When the reaction N-H* + HfCp(NMe2)3 → N-Hf(C5H5)(NMe2)2* + HNMe2 (HfCp(NMe2)3 = (cyclopentadienyl)tris(dimethylamido)hafnium) at a full inhibitor layer of butylamine (bound by BuNH2 → C4H11N*; 1.7 per nm²), less one molecule per cell, on a-Si₃N₄ with 4.3 NH₂/nm² and 4.3 NH/nm² (at a gas pressure of 10 Pa, in a 1.16 nm² simulation cell) is calculated with transition-state theory on r²SCAN+rVV10 (remark: not checked against measurements; its edge-sharing tetrahedra may be unusually reactive; one patch of a glass that a learned potential made; the slab has a lower form; with estimated vibrations), the log10 of the prefactor of the reaction from the adsorbed state in s⁻¹ (250 °C) is 10.4 and the log10 of the rate constant of the reaction from the adsorbed state in s⁻¹ (250 °C) is 1.5.

When the reaction Mo(CO)6 → Mo(CO)5* + CO at a full inhibitor layer of aniline (bound by aniline + OH* → C6H6N* + H2O; 4.5 per nm²) on amorphous Al₂O₃ surface with an OH density of 7.2 nm⁻² (at a gas pressure of 10 Pa, in a 1.11 nm² simulation cell) is calculated with transition-state theory on r²SCAN+rVV10 (remark: not checked against measurements; from a constrained structure, not a true saddle; one patch of a glass that a learned potential made; the slab has a lower form; with estimated vibrations), the log10 of the prefactor of the reaction from the adsorbed state in s⁻¹ (250 °C) is 12.3 and the log10 of the rate constant of the reaction from the adsorbed state in s⁻¹ (250 °C) is -60.8.

When the reaction [C3H6Cl2Si]H* + RuO4 → [C3H6Cl2Si]ORuO2(OH)* at a full inhibitor layer of trichloro(propyl)silane (bound by Si(nPr)Cl3 → SiC3H7Cl2* + Cl*; 2.0 per nm²) on clean Cu(111) (at a gas pressure of 10 Pa, in a 1.48 nm² simulation cell) is calculated with transition-state theory on r²SCAN+rVV10 (remark: not checked against measurements; an unconfirmed saddle; with estimated vibrations), the log10 of the prefactor of the reaction from the adsorbed state in s⁻¹ (250 °C) is 12.3 and the log10 of the rate constant of the reaction from the adsorbed state in s⁻¹ (250 °C) is 1.0.

When the reaction [C4H9S]* + Hf(NEtMe)4 → NEtMe* + [C4H9S]Hf(NEtMe)3 (Hf(NEtMe)4 = tetrakis(ethylmethylamido)hafnium) at a full inhibitor layer of butanethiol (bound by BuSH → C4H9S* + ½ H2; 5.7 per nm²), less one molecule per cell, on clean Ru(0001) (at a gas pressure of 10 Pa, in a 1.57 nm² simulation cell) is calculated with transition-state theory on r²SCAN+rVV10 (remark: not checked against measurements; from a constrained structure, not a true saddle; with estimated vibrations), the log10 of the prefactor of the reaction from the adsorbed state in s⁻¹ (250 °C) is 9.7 and the log10 of the rate constant of the reaction from the adsorbed state in s⁻¹ (250 °C) is -45.1.

When the reaction [C5H9O2]* + Ru(tmm)(CO)3 → [C5H9O2]Ru(tmm)(CO)2* + CO (Ru(tmm)(CO)3 = tricarbonyl(trimethylenemethane)ruthenium) at a full inhibitor layer of pivalic acid (bound by tBuCOOH + OH* → C5H9O2* + H2O; 0.7 per nm²) on methylated amorphous SiO2 (a model of SiOCH), with 2.8 Si-CH3 and 1.4 OH per nm² (1.45 nm² cell, gas at 10 Pa) is calculated with transition-state theory on r²SCAN+rVV10 (remark: not checked against measurements; an unconfirmed saddle; one patch of a glass that a learned potential made; the slab may have a lower form; with estimated vibrations), the log10 of the prefactor of the reaction from the adsorbed state in s⁻¹ (250 °C) is 13.1 and the log10 of the rate constant of the reaction from the adsorbed state in s⁻¹ (250 °C) is -7.7.

We ran transition-state theory on r²SCAN+rVV10 on the reaction Mo(C6H6)2 → Mo(C6H6)* + C6H6* at a full inhibitor layer of acetylacetone (enol) (bound by Hacac → C5H7O2* + ½ H2; 2.7 per nm²) on bare W(110) (1.48 nm² cell, gas at 10 Pa) (remark: not checked against measurements; a structure isn't fully relaxed; from a constrained structure, not a true saddle; the inhibitors move aside, over an unknown barrier; with estimated vibrations) and found that its log10 of the prefactor of the reaction from the adsorbed state in s⁻¹ (250 °C) is 11.0 and its log10 of the rate constant of the reaction from the adsorbed state in s⁻¹ (250 °C) is -44.2.

We ran transition-state theory on r²SCAN+rVV10 on the reaction Mo(NtBu)2(NMe2)2 → Mo(NtBu)(NMe2)2* + NtBu* (Mo(NtBu)2(NMe2)2 = bis(tert-butylimido)bis(dimethylamido)molybdenum) at a full inhibitor layer of pyridine (bound by pyridine → C5H4N* + ½ H2; 4.6 per nm²) on clean Mo(110) (at a gas pressure of 10 Pa, in a 1.54 nm² simulation cell) (remark: not checked against measurements; from a constrained structure, not a true saddle; the inhibitors move aside, over an unknown barrier; with estimated vibrations) and found that its log10 of the prefactor of the reaction from the adsorbed state in s⁻¹ (250 °C) is 9.5 and its log10 of the rate constant of the reaction from the adsorbed state in s⁻¹ (250 °C) is -75.9.

When the reaction O-H* + Ru(PhEt)(Et-chd) → O-Ru(Et-chd)(PhEt·H)* (Ru(PhEt)(Et-chd) = (1-ethyl-1,4-cyclohexadiene)(ethylbenzene)ruthenium) on Cu native-oxide surrogate, Cu₂O(100) with 5.6 bridging OH per square nanometer (at a gas pressure of 10 Pa, in a 1.43 nm² simulation cell) is calculated with transition-state theory on r²SCAN+rVV10 (remark: this method missed its lab check on sticking probabilities; a lower path may exist; crowded by its periodic images; with estimated vibrations), the log10 of the prefactor of the reaction from the adsorbed state in s⁻¹ (250 °C) is 12.2 and the log10 of the rate constant of the reaction from the adsorbed state in s⁻¹ (250 °C) is -2.4.